orthorhombic Tl3NbS2Se2 in Fmm2, #42, ε_biax = -1.2% in the (001) plane; DFT-PBEsol; first-shell Tl bond distance (max.) 3.966 Å; ε_zz (z normal to the (001) plane) 0.707 %
orthorhombic TlTaO4 in Cmc21, #36; DFT-PBE; first-shell Tl bond distance (max.) 2.507 Å
orthorhombic ordered TlGaSe0.5Te1.5 in Fmm2, #42, [100] axis strained uniaxially by -1.5%; DFT-PBEsol; first-shell Tl bond distance (max.) 3.509 Å; average strain perpendicular to the loading direction 0.436 %
orthorhombic Tl2Ba2CuO6 in Cmce, #64, ε_biax = -0.8% in the (001) plane; DFT-PBE; first-shell Tl bond distance (max.) 2.083 Å
monoclinic Tl2ZnZrS4 in C2/m, #12, ε_biax = +1% in the (001) plane; DFT-PBE; first-shell Tl bond distance (max.) 3.750 Å; ε_zz (z normal to the (001) plane) -1.069 %
orthorhombic TlCl in Cmcm, #63, ε_biax = +0.5% in the (100) plane; DFT-PBEsol; first-shell Tl bond distance (max.) 3.669 Å; ε_zz (z normal to the (100) plane) -0.533 %
orthorhombic TlCu2TaS4 in Ama2, #40, ε_biax = -1.2% in the (001) plane; DFT-PBEsol; first-shell Tl bond distance (max.) 3.151 Å; ε_zz (z normal to the (001) plane) 0.269 %
NaTlZn2F6 in Pmm2; DFT-PBEsol; first-shell Tl bond distance (max.) 2.996 Å